Calculated properties

| formula | theory | remark | calculated bandgap with tail states [eV] |
|---|---|---|---|
| non-crystalline silicon yttrium oxynitride (Y/(Si+Y) = 0.22, N/(N+O) = 0.07) | HSE06 | a learned potential made the glass | 5.08 |
| melt-quenched amorphous (SiO$_2$)$_{0.753}$(Al$_2$O$_3$)$_{0.176}$(TiO$_2$)$_{0.071}$ | HSE06 | a learned potential made the glass | 4.64 |
| non-crystalline Mg0.5Si0.3Al0.1Ta0.1O1.5 | HSE06 | a learned potential made the glass | 5.12 |
| non-crystalline Si0.53Al0.47O1.77 | r2SCAN | a learned potential made the glass | 4.62 |
| melt-quenched amorphous (SiO$_2$)$_{0.907}$(La$_2$O$_3$)$_{0.093}$ | HSE06 | a learned potential made the glass | 6.00 |
| non-crystalline Al0.5La0.36Si0.14O1.57 | HSE06 | a learned potential made the glass | 5.52 |
| non-crystalline Al0.7Ta0.21Si0.09O1.75 | HSE06 | a learned potential made the glass | 5.21 |
| non-crystalline Si0.58Al0.42O1.79 | HSE06 | a learned potential made the glass | 5.76 |
| non-crystalline magnesium silicon tantalum oxynitride (Si/(Mg+Si+Ta) = 0.39, Ta/(Mg+Si+Ta) = 0.22, N/(N+O) = 0.23) | HSE06 | a learned potential made the glass | 3.96 |
| non-crystalline Al0.6Si0.4O1.7 | HSE06 | a learned potential made the glass | 5.59 |
| non-crystalline Sr0.41Al0.32Si0.15La0.12O1.37 | HSE06 | a learned potential made the glass | 4.85 |
| non-crystalline Si0.66Al0.34O1.83 | r2SCAN | a learned potential made the glass | 4.65 |
| amorphous Si64Y28Ti8 oxynitride with 17% N | HSE06 | a learned potential made the glass | 3.65 |
| non-crystalline silicon titanium yttrium oxynitride (Ti/(Si+Ti+Y) = 0.09, Y/(Si+Ti+Y) = 0.05, N/(N+O) = 0.31) | HSE06 | a learned potential made the glass | 3.16 |
| non-crystalline Si0.46Y0.34Al0.2O1.73 | HSE06 | a learned potential made the glass | 5.70 |
| amorphous Si58Ta28Y14 oxide | HSE06 | a learned potential made the glass | 5.15 |
| amorphous Al51Si49 oxynitride with 40% N | r2SCAN | a learned potential made the glass | 3.11 |
| non-crystalline Sr0.5Al0.28Si0.22O1.36 | HSE06 | a learned potential made the glass | 4.84 |
| non-crystalline Si0.39Sr0.39Ta0.22O1.72 | r2SCAN | a learned potential made the glass | 4.14 |
| non-crystalline Si0.65La0.18Al0.17O1.82 | HSE06 | a learned potential made the glass | 5.82 |
| non-crystalline Mg0.5Al0.28Si0.22O1.36 | HSE06 | a learned potential made the glass | 5.07 |
| Si₂₂.₅Sr₁₆.₃O₆₁.₂ glass | r2SCAN | a learned potential made the glass | 4.20 |
| amorphous La51Si49 oxynitride with 33% N | HSE06 | a learned potential made the glass | 3.95 |
| melt-quenched amorphous (SiO$_2$)$_{0.854}$(La$_2$O$_3$)$_{0.081}$(MgO)$_{0.065}$ | HSE06 | a learned potential made the glass | 5.79 |
| non-crystalline silicon scandium oxynitride (Sc/(Si+Sc) = 0.28, N/(N+O) = 0.09) | r2SCAN | a learned potential made the glass | 3.38 |
| melt-quenched amorphous (SiO$_2$)$_{0.864}$(La$_2$O$_3$)$_{0.085}$(Al$_2$O$_3$)$_{0.051}$ | HSE06 | a learned potential made the glass | 5.58 |
| non-crystalline Al0.39Si0.32Y0.29O1.66 | HSE06 | a learned potential made the glass | 5.58 |
| non-crystalline La0.48Si0.47Ti0.05O1.76 | HSE06 | a learned potential made the glass | 5.31 |
| non-crystalline Al0.5Si0.41La0.09O1.71 | HSE06 | a learned potential made the glass | 5.50 |
| non-crystalline Si0.71Y0.29O1.86 | HSE06 | a learned potential made the glass | 5.81 |
| non-crystalline silicon aluminum yttrium oxynitride (Al/(Si+Al+Y) = 0.29, Y/(Si+Al+Y) = 0.06, N/(N+O) = 0.2) | r2SCAN | a learned potential made the glass | 3.73 |
| non-crystalline silicon aluminum lanthanum oxynitride (Al/(Si+Al+La) = 0.24, La/(Si+Al+La) = 0.06, N/(N+O) = 0.16) | HSE06 | a learned potential made the glass | 4.85 |